Crystal, Symmetry, Functional, Density of states within about 0.2 eV of the Fermi energy [states/eV per atom]
MgHg2ZnTe4, "R3m, #160", GGA-PBEsol, 0.454